Calculated properties

[r²SCAN] InBN2 [R3m]: density = 6.025 g/cm³, mean distance to the nearest neighbour = 1.704 Å, lattice constant a = 3.076 Å, lattice constant c = 15.50 Å, mean distance from the N site to its first shell of neighbours = 1.754 Å
[PBE] BiAl3O6 [Cm]: density = 5.306 g/cm³, mean distance to the nearest neighbour = 1.878 Å, lattice constant a = 14.75 Å, lattice constant b = 2.975 Å, lattice constant c = 5.834 Å, β of the conventional cell = 109.4 °
[PBE+D3(BJ)] GeC3 [No. 187]: density = 3.379 g/cm³, lattice constant a = 2.957 Å, lattice constant c = 7.050 Å
[PBEsol] NbInO4 [No. 109], under an applied pressure of 15 GPa: density = 6.558 g/cm³, mean distance to the nearest neighbour = 1.945 Å, shortest distance from In to another atom = 2.021 Å